DFT results

Formula & Space group & System & Functional & Result \\
\hline
Nb4Au & C2/m & - & PET-MAD-S 1.6 (machine-learned potential) & bulk modulus 152 GPa \\
ordered In0.5Al0.5S & C2/m & (110) surface plane, 10.1 Å film & DFT-r2SCAN & ionization energy 4.95 eV \\
V2Te3 & C2/m & - & DFT (LDA) & computed band gap 0.00 eV \\
SrTaNO2 & I4cm & neutral oxygen vacancy, 40-atom cell, from the pure elements & DFT-PBEsol & formation energy 6.21 eV \\
HfTi2GeO8 & Cm & Bi substituting for Ti (5-fold site), 1 in 6 & PET-OMat-S (machine-learned potential) & substitution energy 6.83 eV \\
ScIn & P4/mmm & neutral Sc-on-In antisite, 32-atom cell & DFT-r2SCAN & density of states within about 0.4 eV of the Fermi level 0.868 states/eV per atom \\
Li4UO5 & I4/m & (110) surface, 18.9 Å film & DFT-HSE06 & computed band gap 4.07 eV \\
ordered WGe0.25Si1.75 & P4mm & gallium-for-silicon substitution (site 4 of 5), 1 in 28 & DFT-HSE06 & density of states within about 0.4 eV of the Fermi level 0.119 states/eV per atom \\